First-principles data

wurtzite aluminum nitride, Sc_Al–Mg_Al complex, charge 0, spin 1/2, about Cs symmetry, nucleus: Al with 4 N at 1.89 to 1.90 Å, 2.86 Å from the atom with the most spin by PBEsol on HSE06 geometries -> quadrupole coupling eQVzz/h of ²⁷Al 1.78 MHz, net spin on the atom (in its Voronoi cell) -0.002 electrons
zincblende silicon carbide, v_C–Al_Si complex, 3C polytype, charge 0, spin 1/2, about Cs symmetry, nucleus: Al with 3 C at 1.96 to 1.97 Å, part of the defect, 3.1 Å from the atom with the most spin by PBEsol on HSE06 geometries (remark: another electronic state than HSE06's) -> quadrupole coupling eQVzz/h of ²⁷Al 22.4 MHz, net spin on the atom (in its Voronoi cell) 0.001 electrons
theta-alumina, Si_Al–Ga_Al complex, charge 0, spin 1/2, on the Al site with 4 O at a mean 1.77 Å and the Al site with 4 O at a mean 1.77 Å, about C1 symmetry, nucleus: Al with 6 O at 1.80 to 2.02 Å, 3.28 Å from the atom with the most spin by r2SCAN on HSE06 geometries (remark: this charge is never the stable one) -> quadrupole coupling eQVzz/h of ²⁷Al -6.61 MHz, net spin on the atom (in its Voronoi cell) 0.015 electrons
monoclinic hafnium oxide, Y_Hf–Al_Hf complex, charge -1, spin 1/2, about C1 symmetry, nucleus: Al with 6 O at 1.85 to 2.16 Å, part of the defect, 1.88 Å from the atom with the most spin by PBEsol on HSE06 geometries (remark: this charge is never the stable one) -> quadrupole coupling eQVzz/h of ²⁷Al -3.56 MHz, net spin on the atom (in its Voronoi cell) -0.004 electrons